Simulation summary

Calculations on a Hf-for-Al substitution in corundum (alumina) (in the q = -1 charge state) with hybrid DFT (HSE06) yield a distance from Hf to O (the 3 nearest O) of 2.01 Å, a stretching force constant between Hf and O (the 3 nearest O) of 13.3 eV/Å², a distance from Hf to O (the 4th to 6th nearest O) of 2.20 Å and a stretching force constant between Hf and O (the 4th to 6th nearest O) of 4.8 eV/Å².